Q: What does DFT (PBEsol) give for the (10-10) surface of LaY2ScIn4 (space group R-3m) (7.6 Å film)?
A: The E_vac − EF is 3.3 eV.

Task: estimate the vdW-DF-cx result for a (001)-oriented film of Sr2PdIn2 (≈11-Å-thick layer, indices in the ordered crystal's lattice basis).
Answer: E_vac − EF 3.2 eV

Q: What does rVV10 give for a 2D form of Zr2SSe2Te (space group Cm) (1 layer thick) (remark: doubtful)?
A: The E_vac − EF is 5.2 eV.

Task: estimate the r2SCAN meta-GGA result for a 2D form of CoSeS (space group P3m1) (2 ML) (remark: doubtful).
Answer: E_vac − EF 5.6 eV

Task: estimate the HSEsol result for a (110)-oriented surface of ZrTiPd2 (space group P4/mmm) (6.5 Å thick layer).
Answer: E_vac − EF 3.9 eV

Task: estimate the HSE06 hybrid DFT result for a (100)-oriented surface of SrRh2Sn2 (space group I4/mmm) (6.6 Å thick layer).
Answer: E_vac − EF 3.7 eV

Q: What does r2SCAN meta-GGA give for the (110) surface of Heusler MnRu2Ga (space group Fm-3m) (6.3 Å film) (remark: not the ground state)?
A: The E_vac − EF is 4.6 eV.

Q: What does BLYP give for a (100)-oriented surface of beta-zirconium monosilicide (5.6 Å thick layer)?
A: The E_vac − EF is 3.5 eV.

Task: estimate the DFT-LDA result for a (001)-oriented film of Pd2Ni (around 12 Å thick, {110} surface in the parent cubic setting, substitutional Rh on the outermost Pd sites).
Answer: E_vac − EF 4.7 eV

Q: What does HSE06 hybrid DFT give for the (100) surface of LaCuIn2 (space group Cmcm) (9.0 Å film)?
A: The E_vac − EF is 3.5 eV.

Q: What does HSE06 hybrid DFT give for a (101)-oriented surface of Ta5Nb4Pt (space group P4/mmm) (9.6 Å thick layer)?
A: The E_vac − EF is 3.5 eV.

Task: estimate the DFT (PBEsol) result for a (11-20) film of NiSn (about 14 Å thick, with Al for the outermost Sn).
Answer: E_vac − EF 4.3 eV

Q: What does vdW-DF2 give for a (110)-oriented surface of Fe2CoNi (space group Pmmm) (6.1 Å thick layer)?
A: The E_vac − EF is 4.8 eV.

Task: estimate the DFT (PBEsol) result for a (110)-oriented surface of AuAgSb (space group F-43m) (13.6 Å thick layer).
Answer: E_vac − EF 4.7 eV

Q: What does r2SCAN+SOC give for a (110)-oriented surface of Hf2CN (space group P4/nmm) (4.6 Å thick layer)?
A: The E_vac − EF is 2.6 eV.

Q: What does r2SCAN+rVV10 give for a (0001)-oriented surface of W3Mo2 (space group R-3m) (13.6 Å thick layer)?
A: The E_vac − EF is 4.3 eV.

Q: What does optB88-vdW give for a 2D form of ruthenium(III) iodide (space group R-3) (3 ML)?
A: The E_vac − EF is 5.5 eV.

Q: What does HSE06 hybrid DFT give for a (11-20)-oriented surface of Sc4Ag2ZnGa (space group R-3m) (4.7 Å thick layer)?
A: The E_vac − EF is 3.7 eV.

Q: What does r2SCAN meta-GGA give for the (010) surface of TiW2NbO8 (space group Cmm2) (10.3 Å film)?
A: The E_vac − EF is 4.1 eV.

Task: estimate the SG4 result for a (001)-oriented film of Au6Ag5In (t_film ≈ 12 Å, surface ∥ parent {110}_tet, Hg replacing the outermost Au) (remark: doubtful).
Answer: E_vac − EF 4.2 eV

Q: What does r2SCAN meta-GGA give for a (100)-oriented surface of V5GaAl2 (space group I4/mmm) (3.7 Å thick layer)?
A: The E_vac − EF is 4.4 eV.

Task: estimate the r2SCAN meta-GGA result for a (110)-oriented surface of Mg5HfAg4 (space group P4/mmm) (4.5 Å thick layer).
Answer: E_vac − EF 3.7 eV

Q: What does r2SCAN meta-GGA give for a (100)-oriented surface of HfNbAg (space group P4/nmm) (6.8 Å thick layer)?
A: The E_vac − EF is 3.7 eV.

Task: estimate the r2SCAN meta-GGA result for a (110)-oriented surface of Pd3NiCu2 (space group P4/mmm) (6.2 Å thick layer).
Answer: E_vac − EF 4.9 eV